Calculated properties

V_O with added N near the a-HfO2/a-SiO2 interface, 1.5 Å into the a-SiO2 from interface 1 by hybrid DFT (HSE06) (remark: one site in one model; this method missed its lab check) => defect level (+1/-1) above E_V of a-HfO2 1.84 eV